Ru2ZnAl3 [P4/mmm] by rMS-RPBEl → D(E) averaged from about 0.4 eV below to about 0.4 eV above E_F 0.282 states/eV per atom
In₃Ga₃N₃PAs₂ [P1] by MS-B86bl → D(E) averaged from about 0.4 eV below to about 0.4 eV above E_F 0.153 states/eV per atom
B2 PdCu, gallium-for-copper substitution, 3.7% Ga-doped by HLE17 (remark: doubtful) → D(E) averaged from about 0.4 eV below to about 0.4 eV above E_F 0.258 states/eV per atom
CV2 [P-3m1] by optB88-vdW → D(E) averaged from about 0.4 eV below to about 0.4 eV above E_F 0.652 states/eV per atom
ordered Co₃Al₃.₅Ga₀.₅ [Pm] by N12 → D(E) averaged from about 0.4 eV below to about 0.4 eV above E_F 0.690 states/eV per atom
Nb-Au compound Nb₇Au [P4/mmm] by hybrid DFT (HSE06) → D(E) averaged from about 0.4 eV below to about 0.4 eV above E_F 0.671 states/eV per atom
palladium indium arsenide Pd₃InAs [P1], neutral vacancy on the indium sublattice (site 1 of 2), 30-atom supercell by OFR2 → D(E) averaged from about 0.4 eV below to about 0.4 eV above E_F 0.424 states/eV per atom
Ba-Ir-Pt-Ga compound BaIrPtGa₂ [P4/nmm], neutral platinum-on-iridium antisite, 30-atom supercell by DFT (PBEsol) → D(E) averaged from about 0.4 eV below to about 0.4 eV above E_F 0.443 states/eV per atom